DFT results

According to HISS, CsRb2NbSe3Te (Cm) (+3% uniaxial strain along [010]) has a lowest optical phonon at the zone centre (negative if imaginary) of 23.98 cm⁻¹.
At the GFN1-xTB (tight binding) level, Sn4CGe3 (P3m1) shows a lowest optical phonon at the zone centre (negative if imaginary) of 11.58 cm⁻¹.
According to PET-MAD-S 1.6 (machine-learned potential), Al2InGaNSb3 (Amm2) has a lowest optical phonon at the zone centre (negative if imaginary) of -216.8 cm⁻¹.
According to HSE03, Al3PtRu2 (Cmmm) (3 GPa) has a lowest optical phonon at the zone centre (negative if imaginary) of 115.2 cm⁻¹.
According to LDA, ordered Rb0.5K0.5LiSe (P4mm) (under biaxial strain of -1.5% in the (110) plane) has a lowest optical phonon at the zone centre (negative if imaginary) of 80.41 cm⁻¹, a mean electronic relative permittivity of 4.284 and a long-wavelength refractive index (mean over directions) of 2.070.
At the HSE06 level, Na3Sr3AsSb2 (P-62m) (at 6 GPa) shows a lowest optical phonon at the zone centre (negative if imaginary) of 99.37 cm⁻¹.
According to HISS, ordered Cd0.4Zn0.6S0.2Se0.8 (R3m) has a lowest optical phonon at the zone centre (negative if imaginary) of 30.94 cm⁻¹.
According to HISS, ZnCu2Br4 (P-42m) (3 GPa) has a lowest optical phonon at the zone centre (negative if imaginary) of 46.37 cm⁻¹.
According to PBEsol, CrAlH6 (R-3) has a lowest optical phonon at the zone centre (negative if imaginary) of 222.6 cm⁻¹.
At the PET-OMAD-S (machine-learned potential) level, AgCuZnSiSe4 (I-4) shows a lowest optical phonon at the zone centre (negative if imaginary) of 48.97 cm⁻¹.
At the SevenNet-l3i5 (machine-learned potential) level, NiRhCaSi2 (I-4m2) (uniaxially strained by +2.4% along [110], zero transverse strain) shows a lowest optical phonon at the zone centre (negative if imaginary) of 122.2 cm⁻¹.
At the rVV10 level, hcp Ar (P63/mmc) (at 2 GPa) shows a lowest optical phonon at the zone centre (negative if imaginary) of 63.04 cm⁻¹.
According to PBEsol, PdIrBaO6 (P312) (under biaxial strain of -0.8% in the (0001) plane) has a lowest optical phonon at the zone centre (negative if imaginary) of 87.99 cm⁻¹.
According to r²SCAN, ordered Al0.8Ga0.2N (R-3m) has a lowest optical phonon at the zone centre (negative if imaginary) of 138.6 cm⁻¹ and a lattice thermal conductivity across the c axis at 300 K of 26.54 W/(m K).
At the PET-OMat-S (machine-learned potential) level, LaNiO2 (P4/mmm) (-0.8% biaxial strain in the (001) plane) shows a lowest optical phonon at the zone centre (negative if imaginary) of -62.86 cm⁻¹.
According to HSE06, Au3Sn (Pmmn) has a lowest optical phonon at the zone centre (negative if imaginary) of 23.72 cm⁻¹.
According to r²SCAN, La4Ba3O9 (R32) has a lowest optical phonon at the zone centre (negative if imaginary) of -31.56 cm⁻¹, a mean electronic relative permittivity of 3.971, a long-wavelength refractive index (mean over directions) of 1.993 and a birefringence (extraordinary less ordinary index) of -0.014.
According to PBEsol, HgMn3Te4 (Pm) (remark: not the ground state) has a lowest optical phonon at the zone centre (negative if imaginary) of 21.94 cm⁻¹.
According to PBEsol, VHf3Si4 (Pmmm) has a lowest optical phonon at the zone centre (negative if imaginary) of -69.21 cm⁻¹.
According to HSE06, AuKO (I4/mmm) has a lowest optical phonon at the zone centre (negative if imaginary) of 40.73 cm⁻¹.
At the HISS level, HfCo2Si2 (I4/mmm) (under biaxial strain of +1% in the (110) plane) shows a lowest optical phonon at the zone centre (negative if imaginary) of 136.4 cm⁻¹.
At the PBEsol level, NaRa2O6Br (Fm-3m) (on the lattice of NaRa2O6I) shows a lowest optical phonon at the zone centre (negative if imaginary) of 82.23 cm⁻¹ and a birefringence (extraordinary less ordinary index) of 0.000.
At the HSE06 level, WVTiC3 (P-6) shows a lowest optical phonon at the zone centre (negative if imaginary) of 161.0 cm⁻¹.
At the HSE06 level, CoSc2 (I4/mcm) (lattice parameters set to Nb2Co values) shows a lowest optical phonon at the zone centre (negative if imaginary) of 98.96 cm⁻¹.
According to EAM (force field), Ti2W5Ta (I4/mmm) has a lowest optical phonon at the zone centre (negative if imaginary) of 100.7 cm⁻¹.
At the HSE06 level, ZnZr5 (P-62m) shows a lowest optical phonon at the zone centre (negative if imaginary) of 65.40 cm⁻¹.
At the PBEsol level, InCo7 (Fm-3m) shows a lowest optical phonon at the zone centre (negative if imaginary) of 55.90 cm⁻¹.
According to PBEsol, MgGa2HfO6 (R3) has a lowest optical phonon at the zone centre (negative if imaginary) of 140.1 cm⁻¹, a mean electronic relative permittivity of 4.314, a long-wavelength refractive index (mean over directions) of 2.077 and a birefringence (extraordinary less ordinary index) of -0.050.
According to optB88-vdW, Ga2SeTe2 (R-3m) has a lowest optical phonon at the zone centre (negative if imaginary) of -93.20 cm⁻¹.
According to PET-MAD-S 1.6+D3(BJ) (machine-learned potential), ordered Hg0.25Zn0.75S0.75Te0.25 (R3m) (uniaxially strained by -0.8% along [1-100]) has a lowest optical phonon at the zone centre (negative if imaginary) of 15.06 cm⁻¹.
According to PET-MAD-S 1.6 (machine-learned potential), MgCaCs2As2 (P-4m2) has a lowest optical phonon at the zone centre (negative if imaginary) of 53.21 cm⁻¹, a mean lattice thermal conductivity at 300 K of 1.287 W/(m K), a lattice thermal conductivity across the c axis at 300 K of 1.534 W/(m K), a lattice thermal conductivity along the c axis at 300 K of 0.794 W/(m K) and a mean lattice thermal conductivity at 300 K with a single isotope of each element of 1.296 W/(m K).
At the HSE06 level, AuYGe (P63mc) shows a lowest optical phonon at the zone centre (negative if imaginary) of 70.31 cm⁻¹.